Calculated properties

[r2SCAN meta-GGA] low-density a-InGaZnO4 (ρ = 5.53 g/cm³), O atom (bonded to 1 In, 1 Ga and 1 Zn; 2.93 Å from the defect) at an O vacancy holding one H (charge -1; as H on metal; the missing O was bonded to 3 In and 1 Ga; nearest metals Zn at 1.4 Å, In at 1.8 Å, In at 2.3 Å, Ga at 3.0 Å and Ga at 3.5 Å) (remark: such values missed their lab check; a learned potential made the glass; metals trap two of the electrons, and in HSE06 such forms are almost never as stable as charge +1; includes a lasting rearrangement of the glass): NQCC C_Q for ¹⁷O = 4.53 MHz, EFG asymmetry parameter η = 0.50
[rev-vdW-DF2 with spin-orbit coupling] van der Waals stack of 5 MoSe2 monolayers arranged as AbA CaC AbA CaC AbA, sites lettered from the bottom, anions in capitals (remark: not checked against measurements): valence band maximum at the Γ point with respect to the top-surface vacuum level = -5.232 eV, VBM weight on layer 1 from the bottom = 5 %, VBM weight on layer 2 from the bottom = 24 %, VBM weight on layer 3 from the bottom = 41 %, VBM weight on layer 4 from the bottom = 24 %, VBM weight on layer 5 from the bottom = 5 %